First-principles data

At the harmonic transition-state theory on optB88-vdW//rev-vdW-DF2 level, the reaction Ru(dmbd)(CO)3* → Ru(CO)3* + dmbd* on Ru(0001) precovered with 1.3 dmbd per nm² (1.59 nm² cell, dmbd: 2,3-dimethylbutadiene) (remark: the same calculation in rev-vdW-DF2 missed its lab check on clean surfaces' barriers; a ligand is bound by another atom than usual; a lower path may have been missed; only an estimate, as no saddle converged; may be too fast, as any rise to the separated fragments isn't counted) shows a log10 of the forward rate constant in s⁻¹ (200 °C) of 3.2, a log10 of the forward rate constant in s⁻¹ (300 °C) of 5.3 and a log10 of the forward rate constant in s⁻¹ (400 °C) of 6.7.